{"formula": "a-SiO2 with an OH site density of 4.1 sites/nm²", "case": "reaction O-H* + CoCp2 → O-Co(C5H5)* + CpH (CoCp2 = bis(cyclopentadienyl)cobalt) at a full inhibitor layer of acetic acid (bound by AcOH + OH* → C2H3O2* + H2O; 3.4 per nm²), in-plane cell area 1.45 nm²", "xc": "HSE06-D3(BJ)//r2SCAN+rVV10", "remark": "not checked against measurements; an unconfirmed saddle; one patch of a glass that a learned potential made; the slab has a lower form", "ETS relative to the separated reactants [eV]": 1.26, "activation barrier from the adsorbed state [eV]": 1.91, "ΔETS, inhibited minus uninhibited surface, each at its best site [eV]": 1.13}